First-principles data

When TiLaNO2 in I212121 is calculated with HSE, the a-axis length is 5.594 Å, the lattice constant b is 5.603 Å, the lattice parameter c is 7.750 Å, the density ρ is 6.364 g/cm³ and the mean nearest-neighbour distance is 2.070 Å.

We ran GGA-PBEsol on Cs4BaSr3As2Sb2 in Fmm2 (remark: doubtful) and found that its harmonic average of the effective mass of holes over crystal directions is 1.205 m_e.

We ran r²SCAN on SiGe2 in Pnnm and found that its average volume per atom is 18 Å^3/atom.

When Si6SnC2Ge3 in Fmm2 is calculated with DFT-LDA (remark: doubtful: the gap is so narrow that the bands may be crossed or inverted), the calculated energy gap is 0.1 eV.

When Sn2Cu2ScCa in P-3m1 is calculated with r²SCAN (remark: without LO-TO splitting), the highest Γ-point phonon frequency is 227 1/cm.

We ran TM on ordered Si0.5Ge0.5 in Cm (under 3 GPa) and found that its calculated lowest direct bandgap is 0.926 eV.

We ran r²SCAN on Be5Co in F-43m and found that its ΔH_f is -0.1 eV atom⁻¹.

We ran mBEEF on IrY2Si in Amm2 (+1% axial strain in the [001] direction) and found that its electronic DOS in a window of about ±0.2 eV centered on the Fermi energy is 0.642 states/eV per atom and its mean Fermi velocity ⟨v_F⟩ is 3.240 10⁵ m/s.

We ran MACE-MPA-0 (machine-learned potential) on Cu2ZnSnS2Se2 in Fmm2 and found that its average volume per atom is 22 Å^3/atom.

We ran r2SCAN+rVV10 on Pb2BaO3 in Immm and found that its ΔH_f is -1.7 eV atom⁻¹.

When RbLi2As in Fm-3m is calculated with vdW-DF3-opt1, the calculated energy gap is 1.5 eV.

When ZrSc2MgO6 in R3 is calculated with GGA-PBEsol, the bulk modulus K is 169 GPa.

When BaSn3Te4 in Cmmm is calculated with PET-MAD-S 1.6 (machine-learned potential), the average volume per atom is 35 Å^3/atom.

When Ti3WZr2 in R-3m is calculated with vdW-DF2, the average volume per atom is 20 Å^3/atom.

When Ga3AlP2Sb2 in C2 is calculated with GLLB-SC, the calculated lowest direct bandgap is 1.655 eV.

We ran HSE on Li3ClI2 in Imm2 ((001) biaxial strain, ε = -0.75%) and found that its calculated lowest direct bandgap is 5.247 eV.